Q: What does DFT (r2SCAN) give for fcc Rh(100) under a thin melt-quenched SiO2 layer (layer of 39 atoms per nm², mean of 2 samples, 116 Å² surface cell) (remark: a learned potential made the layer)?
A: The mean Rh-O bond length between added atoms and the substrate is 2.15 Å and the mean Rh-Si bond length between added atoms and the substrate is 2.55 Å.

Q: What does DFT-PBEsol give for perovskite BaTiO3 with 7 Ti replaced by Zr in a supercell of 8 formula units (one quasi-random cell, stress-free, space group P1, pseudocubic axes a ≤ b ≤ c) (remark: not checked against measurements; functionals disagree on whether it's polar; the cell is polar, so this may be a frozen ferroelectric's response; includes local shifts around the defects)?
A: The ionic polarization from formal charges is 3.5 μC/cm².

Task: estimate the optB88-vdW//rev-vdW-DF2 result for RuCl on CH3-covered, Al-terminated RuAl(100) (CH3 coverage 5.6 nm⁻²) (1.07 nm² cell) (remark: the same calculation in rev-vdW-DF2 missed its lab check on clean surfaces).
Answer: formation energy (against Ru(s), HCl(g) and H2(g)) -0.08 eV and change in adsorption energy from the clean surface (positive if weaker) 0.59 eV

Task: estimate the r²SCAN+rVV10 result for the etch step CF4(g) → CF3 (on 1 O) + F (on 1 Zr) (CF4 breaking its C-F bond) on clean m-ZrO2(-111) (1.33 nm² cell) (remark: not checked against measurements).
Answer: adsorption energy before reaction (negative if bound) -0.38 eV and reaction energy (from the separated reactants to the product) -2.17 eV